{"compound": "[Hg(CH2N5)(OH)(H2O)2] dissolved in water", "system": "seesaw, singlet, ligand bound by 1 ring N; ligand, in any protonation state: 5-aminotetrazolate", "method": "B3LYP-D4/C-PCM with 12 explicit outer waters", "⟨r(Hg–N_ring)⟩ [angstrom]": 2.064, "mean Hg–O(hydroxido) bond length [angstrom]": 2.013, "d_avg(Hg–OH₂) [angstrom]": 2.734, "H-bond count with outer waters (solute as donor)": 5, "H-bond count with outer waters (solute as acceptor)": 5}